[optB88-vdW] YLuTa2O8 [P2], neutral Li interstitial, 24-atom cell: total magnetization of the cell = 0.994 Bohr magnetons, maximum atom-resolved spin moment = 0.341 Bohr magnetons
[DFT-r2SCAN] Zn2SSe [R3m, no. 160], neutral zinc vacancy (next to 3 S and 1 Se), 28 atoms/cell (remark: doubtful: the moment doesn't fit the electron count, so bands are partly filled on this k-mesh): total magnetization of the cell = 0.591 Bohr magnetons, maximum atom-resolved spin moment = 0.098 Bohr magnetons
[SCAN] AlBNP [P3m1, no. 156], neutral boron-on-phosphorus antisite defect, (0001) biaxial strain ε = -1% (indexed on the ordered crystal's axes), 36 atoms per cell (remark: doubtful): total magnetization of the cell = 0.222 Bohr magnetons, maximum atom-resolved spin moment = 0.016 Bohr magnetons
[B3LYP] YTaO4 [I-4m2, no. 119], neutral oxygen vacancy (next to 1 Ta and 2 Y), 30 atoms/cell (remark: doubtful): total magnetization of the cell = 0.261 Bohr magnetons, maximum atom-resolved spin moment = 0.036 Bohr magnetons
[DFT-PBEsol] In4AlAs2Sb3 [Cm, no. 8], neutral indium vacancy (site 3 of 4), 30 atoms/cell (remark: doubtful: the moment doesn't fit the electron count, so bands are partly filled on this k-mesh): total magnetization of the cell = 0.552 Bohr magnetons, maximum atom-resolved spin moment = 0.060 Bohr magnetons
[LAK] Al5GaN6 [P31m, no. 157], zinc at the aluminum position (site 2 of 2), 20% Zn doping: total magnetization of the cell = 0.994 Bohr magnetons, maximum atom-resolved spin moment = 0.198 Bohr magnetons
[r²SCAN+D3(BJ)] beta-Si3N4 [P63/m], C substituting for N (site 1 of 2), 1 in 24: total magnetization of the cell = 1 Bohr magnetons, maximum atom-resolved spin moment = 0.402 Bohr magnetons
[vdW-DF2] TaMo2ReS8 [Pmm2, no. 25], neutral molybdenum interstitial, 24 atoms/cell (remark: doubtful): total magnetization of the cell = 0.000 Bohr magnetons